First-principles data

Task: estimate the RPBE ΔSCF on r2SCAN+rVV10 geometries result for a surface Ti atom (bonded to 5 N, and to Cl of the adsorbate; level with the adsorbate-free surface's top heavy atom) beside the adsorbed product of the step SiMe3Cl → SiMe3* + Cl* on clean TiN(100) surface (adsorbed at an areal density of 0.86/nm²) (remark: its lab check passed, but had no case like this; its calibration, in a metal, may not carry over; the product may have lower forms).
Answer: Ti 2p3/2 XPS peak position on a Fermi-referenced binding-energy scale calibrated with one measured line 455.11 eV

Q: What does r2SCAN ΔSCF on r2SCAN+rVV10 geometries give for a surface Ti atom (bonded to 8 Si; 0.1 Å below the surface's top heavy atom; one of 8 alike) of bare C54-TiSi2(001) (remark: its lab check passed, but had no case like this; the thin slab distorts; the surface is metastable, as it has a lower form; its calibration, in a metal, may not carry over)?
A: The Ti 2p3/2 XPS peak position on a Fermi-referenced binding-energy scale calibrated with one measured line is 453.74 eV.